| Compound | experimental value | Theory | Remark | Result |
|---|---|---|---|---|
| P42/mnm MoO2 (101) on R-3m Sr3V2O8 (0001) | - | r2SCAN+rVV10 with HSE06 band edges | this method failed a lab check: a barrier's change between two metals on one substrate | barrier height ΦBn 0.393 eV; barrier height ΦBp 4.84 eV |
| Pmmn Ag3Sn (100) on Fd-3m MgRh2O4 (111) | - | r2SCAN+rVV10 with HSE06 band edges | this method failed a lab check: a barrier's change between two metals on one substrate | barrier height ΦBn 1.66 eV; barrier height ΦBp 1.46 eV |
| ML MoSSe (Se side down) supported on Sc (10-10) | - | r2SCAN+rVV10 with HSE06 band edges | the sheet didn't stay whole; this method failed a lab check: a barrier's change between two contacts, against spectra | barrier height ΦBn 1.12 eV; barrier height ΦBp 0.824 eV |
| Cu(001) on Al2O3(01−12) (corundum structure) | Cu on Al2O3 (amorphous): Schottky barrier for electrons 3.6 eV (ALD film on (100) Si, not crystallized, internal photoemission) | r2SCAN+rVV10 with HSE06 band edges | - | barrier height ΦBn 4.06 eV |
| ML WSe2 supported on Co (0001) | - | r2SCAN+rVV10 with HSE06 band edges | this method failed a lab check: a barrier's change between two contacts, against spectra | barrier height ΦBn 0.723 eV; barrier height ΦBp 1.03 eV |
| P63/mmc V2AlC (0001) on P-3m1 BaMg2Sb2 (0001) | - | r2SCAN+rVV10 with HSE06 band edges | this method failed a lab check: a barrier's change between two metals on one substrate | barrier height ΦBn 0.227 eV; barrier height ΦBp 0.939 eV |
| a-Al0.9Ge0.1O1.55 on top of GaN | - | r2SCAN with hybrid band edges | a learned potential made the glass; this method failed a lab check: barrier for electrons | conduction-edge offset (insulator relative to the semiconductor) 2.62 eV |
| CoSi2 on Si(001), with segregated Ge | - | r2SCAN with HSE06 band edges | this method failed a lab check: a barrier's change on adding atoms | barrier height ΦBn 0.607 eV; barrier height ΦBp 0.512 eV |